* gaseous NiCl2(OH2), name: aquadichloronickel: PBE0-D3(BJ)//ωB97X-D3(BJ) (remark: not checked against measurements) vertical ionization potential 10.21 eV, IE_ad 9.98 eV, vertical electron affinity EA_v 1.95 eV, AEA (anion consists of loosely bound fragments) 2.49 eV, anion VDE (anion is a weakly bound complex of fragments) 3.40 eV
* gaseous PH2(tBu), name: (tert-butyl)phosphine: B2GP-PLYP-D3(BJ)//ωB97X-D3(BJ) vertical ionization potential 9.15 eV
* gaseous AsClBr2, name: dibromochloroarsine: ωB97M-V//ωB97X-D3(BJ) vertical ionization potential 10.25 eV
* gaseous Nb(SH), name: (sulfanyl)niobium: ωB97M-V//ωB97X-D3(BJ) (remark: not checked against measurements) vertical ionization potential 6.93 eV, IE_ad 6.91 eV, vertical electron affinity EA_v 0.89 eV
* gaseous GaCl2(OtBu), name: (tert-butoxo)dichlorogallium: B2GP-PLYP-D3(BJ)//ωB97X-D3(BJ) (remark: not checked against measurements) vertical ionization potential 10.49 eV, IE_ad 9.59 eV, vertical electron affinity EA_v 0.06 eV, EA_ad 1.43 eV, negative-ion vertical detachment energy 2.95 eV
* gaseous Al(NH3), name: amminealuminium: B2GP-PLYP-D3(BJ)//ωB97X-D3(BJ) (remark: not checked against measurements; a structure keeps a stray imaginary mode) vertical ionization potential 4.85 eV, IE_ad 4.88 eV, AEA (anion consists of loosely bound fragments) 0.01 eV
* gaseous InMe2(AsH3), name: (arsine)dimethylindium: CCSD(T)//ωB97X-D3(BJ) (remark: not checked against measurements) vertical ionization potential 6.18 eV, IE_ad 5.32 eV, vertical electron affinity EA_v 0.70 eV, EA_ad 1.29 eV, negative-ion vertical detachment energy 1.67 eV
* gaseous CoCp2, name: bis(cyclopentadienyl)cobalt: B2GP-PLYP-D3(BJ)//ωB97X-D3(BJ) (remark: the double hybrid and the other functionals disagree; a ground state's spin is unsure) vertical ionization potential 4.68 eV